Computed values

At the vdW-DF-cx level, Ba3Mg2CdO6 [C2] (remark: doubtful: it includes the strain energy of another functional's geometry) shows a formation energy of -2.5 eV per atom. According to HSE06, R-phase bismuth iron oxide (-1.5% [0001] uniaxial strain, lateral dimensions fixed) has a magnetic moment of 0.0 μB/atom. In experiments on BiFeO3 (perovskite), the saturation moment per atom is 0.01 μB (in a saturating field, 5 K, weak ferromagnetism of canted antiferromagnet, epitaxial film, SQUID magnetometry). At the r2SCAN level, IrSiS [P21/c, #14] shows a formation energy of -0.7 eV per atom. At the r2SCAN level, AlSc3N4 [Pm-3m, #221] ((001) biaxial strain, ε = +4.5%) shows a volume of 12 Å³/atom. According to r2SCAN, IrLa6O12 [R-3, #148] has a formation energy of -3.1 eV per atom. At the AM05 level, Nb2TiSi2C5 [P3m1, #156] shows a N(E) within ~0.2 eV of E_F of 0.373 states/eV per atom. According to HSE06, Rb4HCl2Br [P2/m, #10] (-0.5% uniaxial deformation along [100]) has a lattice parameter a of 8.091 Å, a cell length b of 4.706 Å, a c lattice constant of 8.164 Å, a mass density of 2.796 g/cm3, a mean distance to the closest neighbouring atom of 3.280 Å and a d_min(Cl–first shell) of 3.267 Å. According to PBEsol, AlAgMg2 [P63/mmc, #194] has a volume of 19 Å³/atom.